Computed values

lone Pt adatom on 1.5% biaxially compressed Rh(111); transition-state theory on PBEsol (remark: not checked against measurements); rate per path of hopping in the easiest direction (25 °C): 8.3e+08 s⁻¹; rate per path of hopping in the easiest direction (100 °C): 3.7e+09 s⁻¹; rate per path of hopping in the easiest direction (250 °C): 2.1e+10 s⁻¹; rate per path of hopping in the easiest direction (400 °C): 5.4e+10 s⁻¹
zinc blende indium monophosphide (F-43m, #216), (B_In–H_i) defect complex, charge +1, C3v symmetry, local vibrational mode: the 3rd highest of 10, a bend or wag of H across its bond to P, 2-fold degenerate; r²SCAN; harmonic wavenumber: 564 cm-1; harmonic wavenumber (64-site cell, one k-point): 579 cm-1; harmonic wavenumber (D in place of the defect's H): 420 cm-1
elemental silicon-I, (Se_Si–Te_Si) defect complex, total spin moment of 1 μB in the +1 charge state and 0 μB in the 0 charge state; r²SCAN (remark: depends on the cell's size; such values missed their lab check); emission width at 0 K (electron capture at charge +1): 0.03 eV; emission width at 0 K (hole capture at charge 0): 0.03 eV
α-cristobalite SiO2(101) with a single-silanol density of 4.9 nm⁻², reaction O-H* + W(NtBu)2(NMe2)2 → O-W(NtBu)(NHtBu)(NMe2)2* (addition across a double bond), slab area 1.63 nm² per cell; r2SCAN+rVV10 (remark: charges from the smooth valence density); total Bader charge of the atoms that came from the gas (with the products adsorbed): 0.36 e
amorphous In-Ga-Zn-O (In:Ga:Zn = 1:3:6), O atom (bonded to 1 In, 1 Ga and 1 Zn; 2.90 Å from the defect) at an O vacancy holding one H (charge +1; as H on metal; the missing O was bonded to 1 Ga and 3 Zn; nearest metals Zn at 1.7 Å, Zn at 2.1 Å, Ga at 2.7 Å, Zn at 2.7 Å and Ga at 3.5 Å); HSE06 on r2SCAN geometries (remark: such values missed their lab check; a learned potential made the glass); quadrupole coupling C_Q of ¹⁷O: 5.31 MHz
3C-gallium monophosphide, As_Ga, charge -1, spin 1/2, about C3v symmetry, nucleus: P with 4 Ga at 2.36 to 2.37 Å, 3.68 Å from the atom with the most spin, mean of 3 alike; DD-PBE0 on HSE06 geometries (remark: a mean over unlike nuclei or directions; the isotropic part lacks core polarization); isotropic ³¹P hyperfine coupling a: 27.3 MHz; axial ³¹P hyperfine coupling b (A∥ = a + 2b): 1.59 MHz
C vacancy near the SiO2/4H-SiC(1-100) interface, distance to interface 2: 5.6 Å, within 4H-SiC, site coordination: 4 Si; HISS (remark: one site in one model; shallow levels aren't counted); stable charge with the Fermi level at the VBM of 4H-SiC: 2 e; stable charge with the Fermi level at the CBM of 4H-SiC: -2 e
gas-phase insertion pathway from CrO2Cl2 + SiF2 to CrO2(SiClF2)Cl; transition-state theory with Eckart tunneling on ωB97M-V//ωB97X-D3(BJ) (remark: this method missed its lab check on rates; may be far slower at low pressure); log10 of the rate constant in cm³ molecule⁻¹ s⁻¹ (100 °C, high-pressure limit): -16.8; log10 of the rate constant in cm³ molecule⁻¹ s⁻¹ (200 °C, high-pressure limit): -16.3; log10 of the rate constant in cm³ molecule⁻¹ s⁻¹ (300 °C, high-pressure limit): -15.9; log10 of the rate constant in cm³ molecule⁻¹ s⁻¹ (400 °C, high-pressure limit): -15.6
a-Ga-Zn-O (cation ratio Ga:Zn = 1:1), O atom (neighbours Zn at 1.89 Å (which has 4 O), Zn at 1.90 Å (4 O), Zn at 1.91 Å (4 O)), pristine, quenched model 3, 1 eV broadening, energies calibrated against the measured ZnO peak; r2SCAN with a full core hole (remark: not checked against measurements; a learned potential made the glass); peak cross-section of the O K-edge absorption (1st of 4 peaks): 1.07 Mb; peak cross-section of the O K-edge absorption (2nd of 4 peaks): 1.00 Mb; peak cross-section of the O K-edge absorption (3rd of 4 peaks): 0.50 Mb; peak cross-section of the O K-edge absorption (4th of 4 peaks): 0.48 Mb
amorphous In-Ga-Zn-O (In:Ga:Zn = 1:4:1), Ga atom (bonded to 4 O; 3.96 Å from the defect) at interstitial H (charge -1; as a hydroxyl; nearest metals Ga at 2.4 Å, In at 2.7 Å, Ga at 3.0 Å, Ga at 3.3 Å and Ga at 3.4 Å); LAK on r2SCAN geometries (remark: such values missed their lab check; a learned potential made the glass; metals trap two of the electrons, and in HSE06 such forms are almost never as stable as charge +1; includes a lasting rearrangement of the glass); quadrupole coupling C_Q of ⁷¹Ga: 29.8 MHz
surface reaction SiHCl3* → SiHCl2* + Cl* over Si-terminated TaSi2(10-12) with a preadsorbed Cl density of 7.9 per nm², cell cross-section 1.53 nm^2; RPBE//rev-vdW-DF2 (remark: the layer has a lower arrangement that the search missed; the surface itself rearranges; counts from the reactant's rearranged layer; the top may be too high, as its layer is in a higher form than the reactant's; may include a further rebuilding of the surface; it binds differently on the clean surface); energy of the transition state less that on the clean surface, both relative to the gas: 2.26 eV
Al(CH3)2Cl* + NiCl2* -> Al(CH3)2Cl2* + NiCl* on Al-terminated NiAl (100); rev-vdW-DF2 (remark: this method missed its lab check; only an estimate, as no saddle converged; further bonds break past the saddle; the top lies below the separated reactants or products); activation barrier from the separately adsorbed reactants: 0.29 eV
the reaction RuCp2* → Ru(cyclo[CCHCHCHCH])(Cp)* + H* on Al-terminated RuAl(100) precovered with 6.2 CH3 per nm², 1.61 nm² cell; harmonic transition-state theory on optB88-vdW//rev-vdW-DF2 (remark: the same calculation in rev-vdW-DF2 missed its lab check on clean surfaces' barriers; may be too fast, as any rise to the separated fragments isn't counted); log10 of the forward rate constant in s⁻¹ (200 °C): -2.3; log10 of the forward rate constant in s⁻¹ (300 °C): 0.4; log10 of the forward rate constant in s⁻¹ (400 °C): 2.2; log10 of the reaction probability per collision from the gas (300 °C, if the layer doesn't block it): -9.7
hydroxylated α-Al2O3(0001), with 15.3 bridging OH per nm², Al atom (in C2H6AlO; bonded to O and C, and to 2 O of the surface) of the adsorbed product of the step O-AlMe2* + H2O2 → O-AlMe(OMe)* + H2O (earlier: AlMe3 monomer binds at O-H and loses Me as CH4), coverage 0.73 per nm²; PBEsol ΔSCF on r2SCAN+rVV10 geometries (remark: not checked against measurements; the product may have lower forms); core-level Al 2p3/2 binding-energy shift (relative to Al bonded to 3 C in gaseous AlMe3): -1.95 eV
dimerized Ge(100)-(2×1) slab with one Ge–SH and one Ge–H bond per dimer (all Ge–SH on the same side of the row), band of the bend of SH bonded to Ge (3 modes per cell) at the reacting site before the step S-H* + Hf(NMe2)4 → S-Hf(NMe2)3* + HNMe2, supercell cross-section 1.3 nm²; GGA-PBEsol (remark: not checked against measurements); infrared intensity (per cell, field normal to the surface): 3.5 km/mol
wurtzite aluminium nitride (P63mc, #186), (Y_Al–N_i) defect complex, charge state +1, total spin 1, approximate point group C1; r2SCAN on HSE06 geometries (remark: such values missed their lab check; not corrected for spin contamination); zero-field splitting D (spin-spin part only): 22394 MHz; size of the zero-field splitting E (spin-spin part only): 198 MHz